Relaxed structures from a DFT study of B on Al's site at the As core of the 90° Shockley partial in AlAs (F-43m)

They can include metastable forms and reference structures, such as a clean host or a free molecule. Learned potentials proposed many of the starting structures, and made any amorphous part.

The defect in the dipole's cell (Al287As288B, charge -1, net moment 1 μB), relaxed in r2SCAN:
576
Lattice="19.6482 -19.728 0.0167 22.0094 19.728 -0.0284 0 0 16.0645" pbc="T T T"
As 10.991 -10.307 0.012
As 24.904 -10.24 0.003
Al 20.296 -9.463 0.005
As 20.345 -6.998 0.007
As 27.243 -6.984 0.012
Al 22.668 -6.159 0.006
Al 29.552 -6.184 0.028
Al 8.622 -6.131 0.007
As 8.536 -3.661 0.01
As 22.798 -3.7 0.01
As 29.614 -3.736 0.035
Al 18.22 -2.885 0.003
Al 25.124 -2.853 -0.003
As 18.567 -0.437 -0.001
As 25.456 -0.407 0.004
Al 20.9 0.419 -0.006
As 35.54 2.532 -0.007
As 28.194 2.838 0.013
As 21.191 2.871 0.002
Al 16.676 3.742 -0.001
Al 23.53 3.71 0.003
As 30.643 6.083 0.026
As 16.741 6.184 0.003
As 23.635 6.173 0.002
Al 32.989 6.915 -0.014
Al 19.047 6.996 -0.002
Al 25.969 6.991 0.007
As 12.155 9.441 -0.014
As 19.065 9.448 -0.004
As 26.002 9.458 -0.004
Al 14.459 10.232 0.02
Al 21.365 10.289 -0.011
Al 28.333 10.276 0.001
As 28.308 12.749 -0.015
Al 16.728 13.466 -0.015
As 3.429 -0.411 0.061
Al 7.99 0.433 0.05
Al 30.597 3.582 0.075
As 14.433 12.672 0.055
Al 31.925 -2.995 0.19
Al 14.077 0.629 0.165
As 32.477 -0.599 0.689
Al 11.516 0.641 1.538
As 34.892 -0.522 1.555
As 12.255 -3.605 1.87
Al 39.277 0.435 1.923
As 10.959 2.982 1.936
As 20.032 16.032 1.946
As 21.963 19.309 1.949
As 16.992 -16.839 2.002
Al 19.296 -16.016 2.007
As 19.175 -13.559 2.009
As 26.066 -13.512 1.992
Al 14.47 -12.799 2.002
Al 21.484 -12.734 2.011
As 14.475 -10.307 2.005
As 21.456 -10.276 2.011
As 28.345 -10.258 2.001
Al 16.81 -9.469 2.012
Al 30.662 -9.497 2.012
Al 9.832 -9.427 2.02
Al 23.762 -9.44 2.014
As 30.663 -7.066 2.019
As 16.859 -6.994 2.019
As 23.798 -6.985 2.015
As 9.842 -6.925 2.015
Al 19.2 -6.172 2.016
Al 26.109 -6.167 2.014
Al 12.193 -6.097 1.952
As 5.038 -3.664 2.013
As 19.333 -3.707 2.025
As 26.203 -3.711 2.013
Al 35.182 -2.985 1.954
Al 14.687 -2.857 1.984
Al 21.677 -2.866 2.015
Al 28.515 -2.912 2.025
As 28.798 -0.456 1.959
As 21.978 -0.412 2.021
Al 4.647 0.43 2.039
Al 17.509 0.413 2.019
Al 24.321 0.437 1.991
As 4.231 2.876 1.993
As 17.752 2.865 2.009
As 24.675 2.886 2.018
Al 34.227 3.473 1.955
Al 20.068 3.701 2.012
Al 27.049 3.686 2.018
Al 6.487 3.77 1.968
Al 13.237 3.818 2.006
As 34.159 6.004 1.968
As 13.292 6.245 2.007
As 20.175 6.16 2.008
As 27.132 6.158 2.018
Al 29.485 6.948 2.032
Al 8.712 7.033 1.962
Al 15.608 6.991 2.014
Al 22.489 7.001 2.009
As 15.617 9.43 2.02
As 29.514 9.44 2.01
As 22.522 9.465 1.999
Al 17.916 10.249 2.009
Al 24.841 10.295 2.001
As 17.88 12.697 2.002
As 24.814 12.761 1.988
Al 20.156 13.569 1.979
Al 27.135 13.596 1.993
Al 22.32 16.858 1.961
Al 32.957 -6.27 2.106
Al 7.364 -2.791 2.051
As 15.184 -0.427 2.062
As 31.761 2.759 2.125
As 32.927 -3.83 2.225
As 7.048 -0.336 2.169
Al 31.057 0.389 2.422
As 11.811 -0.415 3.751
Al 35.797 0.421 3.765
Al 11.186 -2.803 3.938
As 38.161 -0.419 3.908
Al 27.713 0.411 3.94
As 20.448 -16.851 4.014
Al 22.744 -16.022 4.024
As 15.682 -13.568 4.013
As 22.631 -13.565 4.02
Al 18.007 -12.745 4.016
Al 24.926 -12.733 4.018
As 10.998 -10.306 4.017
As 17.985 -10.281 4.018
As 24.889 -10.283 4.02
Al 20.307 -9.456 4.02
Al 27.192 -9.479 4.014
Al 13.319 -9.427 4.006
As 20.352 -6.995 4.021
As 27.193 -7.044 4.022
As 13.342 -6.93 3.993
Al 29.511 -6.325 4.026
Al 22.67 -6.158 4.022
Al 15.702 -6.138 4.024
Al 8.685 -6.025 4.029
As 29.496 -3.911 4.016
As 36.3 -3.758 3.992
As 15.802 -3.662 4.037
As 22.796 -3.7 4.023
As 8.707 -3.501 4.037
Al 3.795 -2.869 4.011
Al 18.192 -2.866 4.031
Al 25.118 -2.869 4.019
As 3.446 -0.416 3.999
As 25.397 -0.414 4.011
Al 1.114 0.423 3.967
Al 20.887 0.422 4.049
As 28.21 2.844 4.044
As 14.325 2.878 3.986
As 21.194 2.875 4.024
As 35.47 2.854 3.982
As 7.555 3.02 4.005
Al 16.632 3.691 4.019
Al 23.53 3.716 4.022
Al 37.802 3.698 3.969
Al 9.845 3.81 3.989
As 16.725 6.144 4.018
As 9.854 6.248 3.967
As 23.642 6.182 4.019
Al 33.001 6.917 3.984
Al 12.154 7.032 4.016
Al 19.033 6.97 4.018
Al 25.977 7.006 4.02
As 19.062 9.424 4.011
As 12.153 9.463 4.019
As 26.02 9.481 4.01
Al 14.472 10.212 4.034
Al 21.36 10.277 4.006
Al 28.355 10.317 4.01
As 21.32 12.738 3.987
As 28.359 12.807 3.999
Al 16.731 13.514 4.005
Al 23.625 13.565 3.993
As 23.503 16.023 3.972
Al 18.898 16.856 3.962
As 18.531 -0.415 4.077
Al 14.092 0.417 4.081
Al 30.63 3.614 4.121
As 30.648 6.101 4.061
As 14.463 12.642 4.063
Al 31.715 -3.041 4.224
Al 8.029 0.62 4.28
As 31.183 -0.63 4.746
Al 10.341 0.615 5.413
As 28.905 -0.603 5.826
As 34.845 -0.483 5.778
Al 39.334 0.426 5.92
As 16.965 -16.85 6.011
Al 19.28 -16.026 6.023
As 19.17 -13.565 6.028
As 26.06 -13.517 6.043
Al 14.517 -12.733 6.023
Al 21.48 -12.742 6.031
As 14.498 -10.259 6.014
As 21.45 -10.281 6.031
As 28.34 -10.263 6.025
Al 30.651 -9.488 6.048
Al 9.836 -9.425 6.027
Al 16.832 -9.446 6.025
Al 23.756 -9.449 6.027
As 16.878 -6.98 6.021
As 23.786 -6.995 6.033
As 9.845 -6.925 6.031
Al 19.216 -6.162 6.03
Al 26.099 -6.197 6.034
Al 12.192 -6.081 6.022
As 5.003 -3.7 6.018
As 19.353 -3.702 6.029
As 26.173 -3.748 6.037
As 12.25 -3.586 6.03
Al 28.488 -3.024 6.02
Al 21.698 -2.862 6.039
Al 35.145 -2.942 5.984
Al 7.314 -2.813 6.033
As 22.038 -0.413 6.041
Al 24.374 0.44 6.044
As 4.21 2.877 6.027
As 10.977 2.943 5.952
As 17.745 2.863 6.031
As 24.677 2.892 6.034
Al 13.261 3.745 6.003
Al 20.064 3.697 6.032
Al 27.039 3.7 6.031
Al 34.284 3.689 6.021
Al 6.477 3.763 6.04
As 13.287 6.192 6.01
As 20.173 6.159 6.03
As 27.133 6.169 6.031
As 34.202 6.156 6.006
Al 8.709 7.023 5.99
Al 15.598 6.971 6.028
Al 22.487 6.997 6.026
Al 29.478 6.982 6.046
As 15.618 9.41 6.035
As 22.517 9.46 6.018
As 29.511 9.464 6.023
Al 17.915 10.24 6.015
Al 24.837 10.282 6.019
As 17.889 12.687 5.998
As 24.799 12.745 6.006
Al 20.168 13.555 5.998
Al 27.119 13.57 6.004
As 20.058 16.014 5.971
Al 22.339 16.859 5.984
As 22.032 19.318 5.96
As 30.648 -7.055 6.056
Al 32.957 -6.305 6.081
As 32.933 -3.874 6.132
Al 14.667 -2.807 6.069
As 6.737 -0.411 6.107
Al 4.458 0.415 6.063
Al 17.382 0.417 6.093
As 31.951 2.834 6.131
As 14.997 -0.357 6.203
Al 32.639 0.449 6.361
As 10.205 -0.412 7.696
Al 36 0.397 7.748
Al 10.832 -2.796 7.941
As 38.295 -0.435 7.941
As 20.424 -16.854 8.042
Al 22.72 -16.022 8.047
As 15.684 -13.566 8.034
As 22.63 -13.559 8.042
Al 18.007 -12.741 8.039
Al 24.917 -12.69 8.037
As 10.995 -10.274 8.045
As 17.986 -10.273 8.038
As 24.902 -10.241 8.038
Al 13.331 -9.441 8.029
Al 20.309 -9.448 8.041
Al 27.211 -9.434 8.033
As 13.375 -6.963 8.008
As 20.357 -6.984 8.043
As 27.241 -6.983 8.045
Al 15.727 -6.157 8.034
Al 8.613 -6.141 8.046
Al 22.681 -6.149 8.047
As 36.309 -3.811 7.964
As 8.516 -3.679 8.049
As 15.863 -3.697 8.031
As 22.823 -3.686 8.049
Al 3.807 -2.862 8.041
Al 18.229 -2.873 8.044
As 18.602 -0.43 8.037
As 25.6 -0.408 7.993
Al 20.93 0.421 8.044
Al 28.006 0.415 8.013
As 35.476 2.823 8.006
As 7.623 2.882 8.016
As 21.203 2.876 8.04
As 28.248 2.865 8.017
As 14.404 3.016 8.024
Al 23.537 3.714 8.047
Al 37.795 3.694 8.006
Al 9.872 3.78 7.963
Al 16.69 3.763 8.039
As 30.653 6.124 8.047
As 9.849 6.222 7.99
As 16.755 6.202 8.041
As 23.639 6.176 8.039
Al 12.154 7.003 8.02
Al 19.052 7.013 8.037
Al 25.975 6.986 8.045
Al 32.994 6.961 8.021
As 12.151 9.439 8.032
As 19.066 9.463 8.036
As 26.002 9.454 8.032
Al 14.466 10.204 8.042
Al 21.368 10.292 8.027
Al 28.332 10.274 8.038
As 21.322 12.75 8.019
As 28.299 12.743 8.021
Al 16.736 13.478 8.001
Al 23.628 13.574 8.016
As 23.509 16.032 8.005
Al 18.901 16.831 7.979
Al 29.553 -6.192 8.062
As 29.622 -3.732 8.061
Al 25.159 -2.853 8.058
As 3.427 -0.415 8.111
Al 1.082 0.416 8.056
Al 7.911 0.405 8.08
Al 30.641 3.64 8.095
As 14.454 12.634 8.062
Al 31.953 -3.029 8.189
Al 13.971 0.618 8.289
As 32.546 -0.632 8.574
Al 11.644 0.613 9.389
As 34.837 -0.645 9.602
As 12.262 -3.587 9.89
As 16.958 -16.865 10.04
As 19.169 -13.566 10.047
As 26.064 -13.516 10.029
Al 14.476 -12.781 10.046
Al 21.48 -12.736 10.05
As 14.482 -10.292 10.042
As 21.461 -10.273 10.047
As 28.337 -10.255 10.038
Al 16.817 -9.459 10.048
Al 12.196 -6.077 9.985
Al 35.177 -3.063 9.983
Al 14.705 -2.826 10.017
As 22.071 -0.407 10.046
Al 24.45 0.421 10.034
Al 39.246 0.398 10.041
As 4.223 2.873 10.033
As 10.966 2.938 9.957
As 17.771 2.869 10.043
As 24.706 2.88 10.043
Al 34.175 3.566 10.028
Al 20.077 3.709 10.049
Al 6.48 3.764 9.998
Al 13.229 3.808 10.002
As 27.149 6.144 10.047
As 34.154 6.069 10.016
As 13.295 6.241 10.04
As 20.181 6.168 10.042
Al 8.707 7.035 9.994
Al 15.606 6.996 10.047
Al 22.493 7.006 10.046
As 29.519 9.441 10.046
As 22.521 9.47 10.04
Al 17.906 10.27 10.044
Al 24.841 10.294 10.038
As 17.861 12.723 10.043
As 24.807 12.76 10.029
Al 20.15 13.564 10.027
Al 27.129 13.592 10.032
As 20.026 16.017 10.013
Al 22.309 16.858 10.012
As 21.954 19.308 10.025
Al 19.267 -16.028 10.051
Al 30.647 -9.486 10.053
Al 9.838 -9.426 10.067
Al 23.768 -9.43 10.051
As 30.642 -7.054 10.068
As 16.869 -6.986 10.053
As 23.816 -6.973 10.053
As 9.848 -6.924 10.052
Al 32.958 -6.342 10.103
Al 19.21 -6.163 10.053
Al 26.13 -6.145 10.057
As 5.026 -3.669 10.058
As 19.355 -3.698 10.059
As 26.259 -3.687 10.065
Al 21.706 -2.855 10.058
Al 28.586 -2.878 10.092
Al 7.351 -2.798 10.091
As 15.277 -0.428 10.087
As 28.953 -0.43 10.088
Al 4.621 0.424 10.101
Al 17.552 0.409 10.064
As 31.759 2.804 10.124
Al 27.082 3.667 10.065
Al 29.498 6.949 10.076
As 15.614 9.435 10.06
As 32.947 -3.94 10.179
As 7.01 -0.347 10.223
Al 31.27 0.384 10.376
As 11.796 -0.396 11.701
As 37.924 -0.423 11.929
As 15.65 -13.625 12.045
Al 13.319 -9.43 12.044
Al 27.212 -9.431 12.05
As 13.344 -6.932 12.022
Al 11.199 -2.773 11.955
Al 38.496 -2.825 12.016
Al 35.235 0.258 11.957
Al 14.086 0.4 12.04
As 35.368 2.751 12.009
As 14.324 2.869 11.993
As 7.562 3.016 12.03
Al 37.719 3.617 12.004
Al 16.625 3.693 12.035
Al 9.852 3.809 11.971
As 9.855 6.249 11.993
As 23.651 6.177 12.047
Al 12.152 7.039 12.037
Al 19.03 6.978 12.046
Al 25.986 6.999 12.049
As 19.056 9.433 12.042
As 26.025 9.475 12.04
Al 21.354 10.286 12.046
Al 28.359 10.312 12.046
As 21.307 12.748 12.04
As 28.363 12.804 12.032
Al 23.614 13.569 12.033
As 23.486 16.028 12.024
As 20.444 -16.853 12.052
Al 22.74 -16.019 12.06
As 22.636 -13.558 12.056
Al 17.977 -12.773 12.05
Al 24.931 -12.715 12.051
As 11.001 -10.315 12.067
As 17.977 -10.301 12.051
As 24.909 -10.259 12.055
Al 20.301 -9.463 12.054
As 20.36 -6.998 12.055
As 27.244 -6.983 12.063
Al 22.681 -6.151 12.059
Al 29.554 -6.179 12.077
Al 15.704 -6.142 12.057
Al 8.688 -6.024 12.06
As 15.811 -3.669 12.064
As 22.83 -3.692 12.06
As 29.63 -3.737 12.104
As 36.254 -3.733 12.078
As 8.717 -3.501 12.064
Al 3.782 -2.867 12.056
Al 18.199 -2.864 12.058
Al 25.163 -2.849 12.079
As 3.426 -0.414 12.074
As 18.586 -0.419 12.106
As 25.523 -0.406 12.067
Al 1.074 0.413 12.055
Al 20.934 0.42 12.066
As 28.223 2.836 12.093
As 21.21 2.876 12.053
Al 23.549 3.709 12.053
As 16.724 6.149 12.051
As 30.656 6.088 12.101
Al 33.005 6.903 12.058
As 12.151 9.47 12.051
Al 14.468 10.223 12.075
As 14.446 12.651 12.108
Al 16.705 13.54 12.055
Al 31.931 -2.924 12.167
As 32.519 -0.564 12.199
Al 27.909 0.365 12.184
Al 30.626 3.593 12.165
Al 8.043 0.617 12.303
Al 10.379 0.632 13.385
Al 39.128 0.389 13.941
As 16.944 -16.871 14.029
Al 19.258 -16.039 14.047
As 14.487 -10.295 14.046
Al 12.193 -6.089 14.049
As 5.013 -3.697 14.049
As 12.252 -3.594 14.047
As 10.968 2.959 13.959
Al 13.247 3.752 13.984
As 13.289 6.196 14.032
Al 8.716 7.036 14.012
As 22.519 9.457 14.048
Al 17.911 10.247 14.048
Al 24.838 10.281 14.046
As 17.874 12.693 14.037
As 24.803 12.745 14.035
Al 20.142 13.589 14.043
Al 27.123 13.572 14.033
As 20.002 16.056 14.026
Al 22.295 16.873 14.025
As 21.901 19.322 14.02
As 19.159 -13.576 14.058
As 26.068 -13.509 14.072
Al 14.49 -12.781 14.056
Al 21.472 -12.742 14.061
As 21.454 -10.28 14.062
As 28.348 -10.249 14.055
Al 16.818 -9.468 14.056
Al 30.655 -9.459 14.072
Al 9.835 -9.432 14.067
Al 23.763 -9.434 14.058
As 16.871 -6.998 14.052
As 23.811 -6.978 14.066
As 30.658 -7.023 14.086
As 9.846 -6.929 14.063
Al 19.209 -6.173 14.059
Al 32.958 -6.245 14.127
Al 26.126 -6.146 14.069
As 19.349 -3.712 14.056
As 26.258 -3.699 14.082
Al 21.694 -2.868 14.06
Al 7.328 -2.817 14.054
Al 14.665 -2.834 14.09
Al 28.56 -2.793 14.093
Al 35.145 -2.85 14.112
As 22.036 -0.419 14.067
As 29.159 -0.444 14.107
Al 4.497 0.42 14.106
Al 17.402 0.416 14.095
Al 24.37 0.427 14.055
As 4.227 2.881 14.056
As 17.735 2.863 14.053
As 24.682 2.884 14.066
Al 34.261 3.532 14.095
Al 20.062 3.694 14.054
Al 27.047 3.7 14.075
Al 6.49 3.771 14.06
As 34.197 6.046 14.068
As 20.172 6.156 14.054
As 27.132 6.17 14.065
Al 15.596 6.981 14.056
Al 22.489 6.993 14.053
Al 29.482 6.964 14.086
As 15.612 9.423 14.079
As 29.514 9.451 14.059
As 32.938 -3.814 14.193
As 6.793 -0.408 14.162
As 15.001 -0.377 14.174
As 31.893 2.764 14.189
As 34.959 -0.366 14.329
Al 32.491 0.351 14.425
As 10.356 -0.387 15.727
Al 27.829 0.373 15.939
As 13.368 -6.979 16.037
As 36.285 -3.833 16.037
Al 10.866 -2.813 15.975
Al 38.471 -2.822 16.049
As 38.002 -0.338 16.027
B 35.949 0.34 16
Al 1.075 0.419 16.05
As 7.635 2.894 16.047
As 14.348 3.027 16.049
Al 37.775 3.626 16.032
Al 9.876 3.797 15.97
As 9.855 6.233 16.018
Al 12.16 7.007 16.041
As 21.321 12.751 16.039
Al 23.628 13.575 16.041
As 23.51 16.034 16.021
As 20.434 -16.85 16.057
Al 22.73 -16.018 16.07
As 15.659 -13.621 16.064
As 22.633 -13.557 16.068
Al 17.984 -12.769 16.068
Al 24.919 -12.687 16.064
As 17.972 -10.297 16.068
Al 13.322 -9.461 16.056
Al 27.214 -9.432 16.062
Al 15.719 -6.172 16.063
As 15.853 -3.707 16.062
Al 3.811 -2.858 16.063
